At the r2SCAN+U level, orthorhombic F7 Fe2 [Imma, no. 74] shows an average volume per atom of 13.7 Å3/atom.